| compound | theory | remark | Q along [4-510] (formation + migration) [eV] | minimum activation energy over directions, referenced to bulk diffusion [eV] | Q_gb − Q_v + E_seg (minimum over directions, E_seg < 0 for segregation) [eV] |
|---|---|---|---|---|---|
| In diffusion along the Σ7 (21-30)[0001] symmetric tilt grain boundary in hcp Ru | PBEsol | the same calculation in r2SCAN missed its lab check; may depend on the cell's width | 4.78 | -1.31 | -3.16 |